Computed values

We ran HSE06 on rhombohedral LuAcO<sub>3</sub> (R-3c) and found that its ΔE<sub>f</sub> is -3.5 eV/atom.

We ran r2SCAN on AgSrF4 (I4/mcm) and found that its ΔE<sub>f</sub> is -2.8 eV/atom.

We ran r2SCAN+rVV10 on tetragonal YCuSiSe<sub>4</sub> (I-4) and found that its ΔE<sub>f</sub> is -1.0 eV/atom.

When monoclinic IOCl<sub>5</sub> (Cm) is calculated with r2SCAN+D4, the ΔE<sub>f</sub> is -0.1 eV/atom.

We ran r2SCAN+D4 on triclinic C<sub>3</sub>S<sub>2</sub>Cl<sub>4</sub> (P-1) and found that its ΔE<sub>f</sub> is -0.1 eV/atom.

We ran PBE on orthorhombic Cs<sub>5</sub>GdS<sub>4</sub> (Pmmn) and found that its ΔE<sub>f</sub> is -1.3 eV/atom.

When monoclinic Eu<sub>2</sub>ZrNb<sub>2</sub>O<sub>10</sub> (C2/c) is calculated with r2SCAN, the ΔE<sub>f</sub> is -3.2 eV/atom.

When ScZrAsTe (R3m) is calculated with r2SCAN, the ΔE<sub>f</sub> is -1.4 eV/atom.